DFT results

compound; system; theory; remark; result
InGaZnO₄ (amorphous, quench rate = 270 K/ps); "O atom (bonded to 2 In and 1 Ga; 2.99 Å from the defect) at an O vacancy holding one H (charge +1; as H on metal; the missing O was bonded to 2 In and 1 Zn; nearest metals Zn at 1.9 Å, In at 2.1 Å, In at 2.3 Å, Ga at 3.2 Å and Ga at 3.3 Å)"; r²SCAN; "such values missed their lab check; a learned potential made the glass"; "quadrupole coupling C_Q of ¹⁷O 5.25 MHz; field-gradient asymmetry η 0.42"
amorphous InGaZnO_x (In/Ga/Zn molar ratio 2/1/1); "O atom (bonded to 1 In, 1 Ga and 1 Zn; 3.05 Å from the defect) at an O vacancy (charge 0; the missing O was bonded to 1 In and 2 Ga; nearest metals Ga at 1.6 Å, Ga at 1.6 Å, In at 2.1 Å, Zn at 3.2 Å and In at 3.2 Å)"; LAK on r2SCAN geometries; "such values missed their lab check; a learned potential made the glass"; quadrupole coupling C_Q of ¹⁷O 5.34 MHz
amorphous InGaZnO_x (In/Ga/Zn molar ratio 3/1/1); "O atom (bonded to 2 In and 2 Ga; 3.98 Å from the defect) at interstitial H (charge -1; as a hydroxyl; nearest metals In at 2.7 Å, In at 2.7 Å, In at 2.9 Å, In at 3.0 Å and Ga at 3.0 Å)"; r²SCAN; "such values missed their lab check; a learned potential made the glass; metals trap two of the electrons, and in HSE06 such forms are almost never as stable as charge +1"; "quadrupole coupling C_Q of ¹⁷O 2.86 MHz; field-gradient asymmetry η 0.49"
amorphous InGaZnO_x (In/Ga/Zn molar ratio 10/1/1); O atom (bonded to 3 In at 2.01 to 2.17 Å), quenched sample no. 3, free of defects; r2SCAN with semicore states; "such values missed their lab check; a learned potential made the glass"; quadrupole coupling C_Q of ¹⁷O 5.37 MHz
amorphous InGaZnO_x (In/Ga/Zn molar ratio 2/2/1); O atom (bonded to 1 In and 2 Ga at 1.83 to 2.33 Å), quenched sample no. 2, free of defects; LAK on r2SCAN geometries; "such values missed their lab check; a learned potential made the glass"; quadrupole coupling C_Q of ¹⁷O -4.41 MHz
amorphous InGaZnO_x (In/Ga/Zn molar ratio 2/1/2); O atom (bonded to 2 In and 1 Ga at 1.82 to 2.13 Å), quenched sample no. 4, free of defects; HSE06 on r2SCAN geometries; "such values missed their lab check; a learned potential made the glass"; quadrupole coupling C_Q of ¹⁷O 5.28 MHz
amorphous InGaZnO_x (In/Ga/Zn molar ratio 5/1/3); "O atom (bonded to 2 In and 1 Ga; 2.48 Å from the defect) at interstitial H (charge -1; as H on metal; nearest metals In at 2.0 Å, In at 2.0 Å, Zn at 2.4 Å, Zn at 2.8 Å and In at 3.6 Å)"; HSE06 on r2SCAN geometries; "such values missed their lab check; a learned potential made the glass; usually not the lowest form at this charge"; quadrupole coupling C_Q of ¹⁷O 3.97 MHz
non-crystalline In-Zn oxide of metal composition In:Zn = 1:1; "O atom (bonded to 1 In and 3 Zn; 3.48 Å from the defect) at interstitial H (charge -1; as a hydroxyl; nearest metals Zn at 2.5 Å, Zn at 2.6 Å, Zn at 2.7 Å, In at 2.8 Å and Zn at 3.0 Å)"; LAK on r2SCAN geometries; "such values missed their lab check; a learned potential made the glass; it may ionize in a larger cell; metals trap two of the electrons, and in HSE06 such forms are almost never as stable as charge +1; includes a lasting rearrangement of the glass"; quadrupole coupling C_Q of ¹⁷O -1.98 MHz
non-crystalline Ga-Zn oxide of metal composition Ga:Zn = 1:1; "O atom (bonded to 1 Ga and 3 Zn; 2.76 Å from the defect) at interstitial H (charge -1; as a hydroxyl; nearest metals Zn at 2.5 Å, Ga at 2.6 Å, Zn at 2.6 Å, Zn at 2.6 Å and Zn at 2.6 Å)"; HSE06 on r2SCAN geometries; "such values missed their lab check; a learned potential made the glass; it may ionize in a larger cell; metals trap two of the electrons, and in HSE06 such forms are almost never as stable as charge +1; includes a lasting rearrangement of the glass"; quadrupole coupling C_Q of ¹⁷O -2.50 MHz
amorphous InGaZnO_x (In/Ga/Zn molar ratio 1/1/2); O atom (bonded to 1 In and 2 Ga at 1.87 to 2.26 Å), quenched sample no. 1, free of defects; r²SCAN; "such values missed their lab check; a learned potential made the glass"; "quadrupole coupling C_Q of ¹⁷O -4.00 MHz; field-gradient asymmetry η 0.71"
amorphous Ga₂O₃; "O atom (bonded to 4 Ga; 3.92 Å from the defect) at an O vacancy holding one H (charge +1; as H on metal; the missing O was bonded to 4 Ga; nearest metals Ga at 1.8 Å, Ga at 2.1 Å, Ga at 2.2 Å, Ga at 2.3 Å and Ga at 3.4 Å)"; HSE06 on r2SCAN geometries; "such values missed their lab check; a learned potential made the glass; the sign means little, as η is near 1"; quadrupole coupling C_Q of ¹⁷O -2.21 MHz
amorphous In-Ga-Zn oxide (In:Ga:Zn = 4:1:1); O atom (bonded to 3 In and 1 Zn at 2.06 to 2.20 Å), defect-free, quenched sample 3; r²SCAN; "such values missed their lab check; a learned potential made the glass"; "quadrupole coupling C_Q of ¹⁷O 2.96 MHz; field-gradient asymmetry η 0.45"
amorphous InGaZnO_x (In/Ga/Zn molar ratio 1/1/4); O atom (bonded to 1 In and 3 Zn at 1.98 to 2.12 Å), quenched sample no. 4, free of defects; LAK on r2SCAN geometries; "such values missed their lab check; a learned potential made the glass; the sign means little, as η is near 1"; quadrupole coupling C_Q of ¹⁷O 1.58 MHz
amorphous InGaZnO_x (In/Ga/Zn molar ratio 1/3/2); "O atom (bonded to 2 In and 1 Zn; 2.98 Å from the defect) at an O vacancy (charge +2; the missing O was bonded to 2 Ga and 1 Zn; nearest metals Ga at 2.3 Å, Zn at 2.7 Å, Ga at 3.2 Å, Ga at 3.4 Å and Zn at 3.5 Å)"; HSE06 on r2SCAN geometries; "such values missed their lab check; a learned potential made the glass"; quadrupole coupling C_Q of ¹⁷O 4.59 MHz
non-crystalline In-Ga oxide of metal composition In:Ga = 3:1; O atom (bonded to 3 In and 1 Ga at 1.89 to 2.36 Å), quenched sample no. 2, free of defects; LAK on r2SCAN geometries; "such values missed their lab check; a learned potential made the glass"; quadrupole coupling C_Q of ¹⁷O -2.27 MHz
amorphous InGaZnO_x (In/Ga/Zn molar ratio 4/2/3); "O atom (bonded to 2 In, 1 Ga and 1 Zn; 3.03 Å from the defect) at interstitial H (charge -1; as H on metal; nearest metals In at 1.8 Å, Ga at 2.3 Å, Ga at 2.7 Å, Zn at 2.8 Å and Zn at 3.0 Å)"; r²SCAN; "such values missed their lab check; a learned potential made the glass; usually not the lowest form at this charge"; "quadrupole coupling C_Q of ¹⁷O 2.22 MHz; field-gradient asymmetry η 0.05"
non-crystalline In-Ga oxide of metal composition In:Ga = 1:1; "O atom (bonded to 1 In and 2 Ga; 3.19 Å from the defect) at interstitial H (charge -1; as H on metal; nearest metals In at 1.8 Å, Ga at 2.1 Å, In at 2.3 Å, Ga at 3.3 Å and In at 3.4 Å)"; HSE06 on r2SCAN geometries; "such values missed their lab check; a learned potential made the glass; usually not the lowest form at this charge"; quadrupole coupling C_Q of ¹⁷O 5.40 MHz
non-crystalline In-Zn oxide of metal composition In:Zn = 1:5; "O atom (neighbours Zn at 1.95 Å (which has 4 O), Zn at 1.96 Å (4 O), Zn at 2.00 Å (2 O), Zn at 2.24 Å (5 O); 3.77 Å from the defect) at an O vacancy holding one H (charge -1; as H on metal; the missing O was bonded to 4 Zn; nearest metals Zn at 1.8 Å, Zn at 1.9 Å, Zn at 2.2 Å, Zn at 2.8 Å and Zn at 3.4 Å)"; LAK on r2SCAN geometries; "such values missed their lab check; a learned potential made the glass; it may ionize in a larger cell; metals trap two of the electrons, and in HSE06 such forms are almost never as stable as charge +1; the sign means little, as η is near 1"; "quadrupole coupling C_Q of ¹⁷O -3.20 MHz; field-gradient asymmetry η 0.89"
non-crystalline In-Zn oxide of metal composition In:Zn = 2:1; "O atom (bonded to 3 In and 1 Zn; 3.31 Å from the defect) at an O vacancy (charge 0; the missing O was bonded to 3 In and 1 Zn; nearest metals In at 1.7 Å, Zn at 1.8 Å, In at 2.2 Å, In at 3.0 Å and In at 3.3 Å)"; HSE06 on r2SCAN geometries; "such values missed their lab check; a learned potential made the glass; it may ionize in a larger cell"; quadrupole coupling C_Q of ¹⁷O 4.41 MHz
amorphous InGaZnO_x (In/Ga/Zn molar ratio 1/2/1); "O atom (bonded to 1 In and 2 Ga; 2.64 Å from the defect) at interstitial H (charge +1; as a hydroxyl; nearest metals Ga at 2.4 Å, Ga at 2.4 Å, Zn at 2.4 Å, Ga at 2.7 Å and Zn at 2.9 Å)"; HSE06 on r2SCAN geometries; "such values missed their lab check; a learned potential made the glass"; quadrupole coupling C_Q of ¹⁷O 7.26 MHz
amorphous InGaZnO_x (In/Ga/Zn molar ratio 2/1/3); "O atom (bonded to 1 In and 3 Zn; 3.91 Å from the defect) at an O vacancy (charge 0; the missing O was bonded to 1 In, 2 Ga and 1 Zn; nearest metals Ga at 1.5 Å, In at 1.9 Å, Zn at 2.0 Å, Ga at 2.4 Å and In at 3.2 Å)"; r²SCAN; "such values missed their lab check; a learned potential made the glass; the sign means little, as η is near 1"; "quadrupole coupling C_Q of ¹⁷O 3.09 MHz; field-gradient asymmetry η 0.97"
amorphous In-Ga oxide (In:Ga = 1:5); O atom (bonded to 1 In and 2 Ga at 1.88 to 2.13 Å) (the higher in coupling of 2 such), defect-free, quenched sample 2; r2SCAN with semicore states; "such values missed their lab check; a learned potential made the glass"; quadrupole coupling C_Q of ¹⁷O 6.40 MHz
amorphous In-Ga-Zn oxide (In:Ga:Zn = 3:2:1); "O atom (bonded to 2 Ga and 1 Zn; 2.97 Å from the defect) at interstitial H (charge +1; as a hydroxyl; nearest metals In at 2.6 Å, Ga at 2.6 Å, In at 2.8 Å, In at 3.1 Å and In at 3.1 Å)"; HSE06 on r2SCAN geometries; "such values missed their lab check; a learned potential made the glass; includes a lasting rearrangement of the glass"; quadrupole coupling C_Q of ¹⁷O 4.60 MHz